First-principles data

At the PET-OMAD-S+D3(BJ) (machine-learned potential) level, AuCuAl2Te4 (I-42m, No. 121) shows an atomic volume of 27.3 Å³/atom.